First-principles data

PBE+D3(BJ) run on Pt3SSe3Te2 (P3m1), neutral Pt vacancy (VPt) (next to 6 Se), supercell size: 36 atoms finished: mean density of states in a window of roughly ±0.4 eV centred on E_F = 0.380 states/eV per atom
r2SCAN run on TaWSi4 (Cmmm), vanadium-for-Ta substitution, on 1 of 6 sublattice sites finished: mean density of states in a window of roughly ±0.4 eV centred on E_F = 0.244 states/eV per atom
optB88-vdW run on WMoSi4 (Cmme), neutral W-on-Mo antisite, 36-atom cell finished: mean density of states in a window of roughly ±0.4 eV centred on E_F = 0.123 states/eV per atom
rev-vdW-DF2 run on MoTaTe4 (P-6m2), neutral native Te interstitial (Te_i), supercell size: 24 atoms finished: mean density of states in a window of roughly ±0.4 eV centred on E_F = 0.314 states/eV per atom
PBEsol run on Zr5ScGaTe2 (Amm2) finished: mean density of states in a window of roughly ±0.4 eV centred on E_F = 0.542 states/eV per atom, enthalpy of mixing ΔH_mix from the P-62m end members Sc6GaTe2 and Zr6GaTe2 = -21.06 meV per atom
LDA run on Sn3Ge2Si4C3 (Cm) finished: mean density of states in a window of roughly ±0.4 eV centred on E_F = 0.196 states/eV per atom
r2SCAN run on Nb (Im-3m) (remark: doubtful) finished: mean density of states in a window of roughly ±0.4 eV centred on E_F = 1.308 states/eV per atom
LDA run on BiInH6 (P4/mmm), neutral Bi vacancy (VBi), supercell size: 32 atoms finished: mean density of states in a window of roughly ±0.4 eV centred on E_F = 0.099 states/eV per atom
PBEsol run on CoNiSi4 (R-3m) finished: mean density of states in a window of roughly ±0.4 eV centred on E_F = 0.185 states/eV per atom
PBEsol run on Si2GeC (P-4m2) finished: mean density of states in a window of roughly ±0.4 eV centred on E_F = 0.212 states/eV per atom
PBE run on hcp Cu, substitutional Zn (ZnCu), 6.25% Zn-doped, under -1.2% (0001) epitaxial strain finished: mean density of states in a window of roughly ±0.4 eV centred on E_F = 0.301 states/eV per atom
LDA run on HfZrNbS6 (Cm), P-for-S substitution (PS) (next to 1 Nb and 2 Zr), 5.56% P-doped finished: mean density of states in a window of roughly ±0.4 eV centred on E_F = 0.272 states/eV per atom